First-principles data

Formula  Case  Theory  Remark  Reaction energy for passivation exchanging atoms with gas-phase Cl2, Fermi level at mid-gap of monolayer MoS2, exothermic negative [eV]  Passivation reaction energy (negative if exothermic) from HCl, releasing 1/2 H2 (Fermi level at mid-gap of monolayer MoS2) [eV]
an O vacancy with added Cl near the interface of amorphous Al2O3 on monolayer MoS2  1.5 Å into the amorphous Al2O3 from interface 1  HISS  one site in one model; includes a wider rearrangement of the stack; a lower structure may be missing; not checked against measurements  -1.47  -0.45